DFT results

HSE06 on r2SCAN geometries run on a-InGaZnO₄ model prepared by cooling at 3 K/ps, O atom (bonded to 1 In and 2 Ga; 3.71 Å from the defect) at interstitial H (charge -1; as H on metal; nearest metals Zn at 1.8 Å, In at 1.9 Å, Zn at 2.5 Å, In at 3.4 Å and Zn at 3.5 Å) (remark: such values missed their lab check; a learned potential made the glass; usually not the lowest form at this charge; includes a lasting rearrangement of the glass) finished: C_Q(¹⁷O) = 4.34 MHz
DFT (r2SCAN) run on amorphous multicomponent oxide with In, Ga and Zn cations in a mole ratio of 3:1:2, O atom (bonded to 2 In and 1 Ga; 3.29 Å from the defect) at an O vacancy (charge +2; the missing O was bonded to 1 In, 1 Ga and 2 Zn; nearest metals Zn at 2.6 Å, Zn at 2.9 Å, Ga at 3.1 Å, In at 3.1 Å and In at 3.4 Å) (remark: such values missed their lab check; a learned potential made the glass; includes a lasting rearrangement of the glass) finished: C_Q(¹⁷O) = 4.87 MHz, quadrupolar asymmetry = 0.07
LAK on r2SCAN geometries run on amorphous In-Ga-Zn oxide (In:Ga:Zn = 2:1:1), O atom (bonded to 2 In, 1 Ga and 1 Zn; to 2 In and 1 Ga without the defect; 3.25 Å from the defect) at interstitial H (charge -1; as a hydroxyl; nearest metals In at 2.5 Å, Zn at 2.6 Å, Ga at 2.6 Å, In at 2.6 Å and In at 3.0 Å) (remark: such values missed their lab check; a learned potential made the glass; it may ionize in a larger cell; metals trap two of the electrons, and in HSE06 such forms are almost never as stable as charge +1; includes a lasting rearrangement of the glass) finished: C_Q(¹⁷O) = -1.56 MHz
DFT (r2SCAN) run on amorphous Ga-Zn-O with Ga:Zn = 1:2, O atom (bonded to 1 Ga and 3 Zn; 3.14 Å from the defect) at an O vacancy (charge 0; the missing O was bonded to 2 Ga and 2 Zn; nearest metals Ga at 1.6 Å, Ga at 1.7 Å, Zn at 2.6 Å, Zn at 2.8 Å and Zn at 3.3 Å) (remark: such values missed their lab check; a learned potential made the glass; includes a lasting rearrangement of the glass) finished: C_Q(¹⁷O) = 3.09 MHz, quadrupolar asymmetry = 0.38
HSE06 on r2SCAN geometries run on amorphous In-Ga-O with In:Ga = 3:1, O atom (bonded to 3 In and 1 Ga; 3.63 Å from the defect) at interstitial H (charge +1; as a hydroxyl; nearest metals In at 2.5 Å, In at 2.6 Å, In at 2.8 Å, In at 2.9 Å and In at 2.9 Å) (remark: such values missed their lab check; a learned potential made the glass) finished: C_Q(¹⁷O) = 4.06 MHz
LAK on r2SCAN geometries run on amorphous multicomponent oxide with In, Ga and Zn cations in a mole ratio of 1:1:2, O atom (bonded to 1 In and 3 Zn; 3.83 Å from the defect) at an O vacancy (charge 0; the missing O was bonded to 2 In and 1 Ga; nearest metals In at 2.0 Å, In at 2.4 Å, Ga at 2.6 Å, Zn at 3.1 Å and In at 3.8 Å) (remark: such values missed their lab check; a learned potential made the glass) finished: C_Q(¹⁷O) = -1.45 MHz
LAK on r2SCAN geometries run on amorphous In-Ga-Zn oxide (In:Ga:Zn = 1:3:6), O atom (bonded to 1 Ga and 3 Zn; 3.11 Å from the defect) at an O vacancy holding one H (charge -1; as H on metal; the missing O was bonded to 2 Ga and 2 Zn; nearest metals Ga at 1.3 Å, Zn at 1.8 Å, Zn at 2.0 Å, Zn at 3.1 Å and Ga at 3.6 Å) (remark: such values missed their lab check; a learned potential made the glass; metals trap two of the electrons, and in HSE06 such forms are almost never as stable as charge +1; includes a lasting rearrangement of the glass) finished: C_Q(¹⁷O) = 2.15 MHz
DFT (r2SCAN) run on amorphous Ga-Zn-O with Ga:Zn = 5:1, O atom (bonded to 2 Ga and 1 Zn; 2.78 Å from the defect) at interstitial H (charge -1; as H on metal; nearest metals Ga at 1.5 Å, Ga at 2.0 Å, Ga at 3.2 Å, Zn at 3.3 Å and Ga at 3.6 Å) (remark: such values missed their lab check; a learned potential made the glass; usually not the lowest form at this charge; includes a lasting rearrangement of the glass) finished: C_Q(¹⁷O) = 4.89 MHz, quadrupolar asymmetry = 0.26